glassy InGaZnO4, In atom (neighbours O at 2.06, 2.09, 2.11, 2.17 and 2.18 Å; nearest metal Ga at 2.91 Å; 2.55 Å from the defect) at interstitial H (charge +1; as a hydroxyl; nearest metals In at 2.6 Å, In at 2.6 Å, In at 2.8 Å, Ga at 3.3 Å and In at 3.3 Å) | HSE06 ΔSCF on r2SCAN geometries (remark: not checked against measurements; a learned potential made the glass; without the cell's charged background, about 0.2 eV higher per unit of positive charge) | In 3d core-level shift (CLS) from the mean In binding energy in the pristine film: 0.11 eV